a-GaZnO (Ga:Zn = 1:5), metal with the most spin at an O vacancy (charge +1) | LAK on r²SCAN geometries (remark: not checked against measurements; a learned potential made the glass; the isotropic part lacks core polarization; such forms are almost never the stable ones; some sites aren't minima in HSE06) | isotropic ⁶⁹Ga hyperfine coupling (mean over 16 sites where that is Ga) 1343 MHz | isotropic ⁶⁹Ga hyperfine coupling (lowest of 16 sites where that is Ga) 445 MHz | isotropic ⁶⁹Ga hyperfine coupling (highest of 16 sites where that is Ga) 2098 MHz | scatter (1σ) of the isotropic ⁶⁹Ga hyperfine coupling (over 16 sites where that is Ga) 535 MHz
unpassivated (010)-oriented NiSi (Pnma axes, with b the smallest lattice constant), MoCl5 adsorbed on a full inhibitor layer of aniline (bound by aniline → C6H6N* + H*; 2.7 per nm²), 1.13 nm² cell, gas at 10 Pa | transition-state theory on optB88-vdW//r²SCAN+rVV10 (remark: not checked against measurements; the slab has a lower form; with estimated vibrations) | lg θeq for molecular adsorption at 400 °C, with no reactions considered 0.0